First-principles data

Q: What does GGA-PBEsol give for W2Fe3P (P63/mmc)?
A: The N(E) within ~0.4 eV of EF is 1.218 states/eV per atom, the spin polarisation near the Fermi level is -25.61 % and the maximum atom-resolved spin moment is 0.720 μB.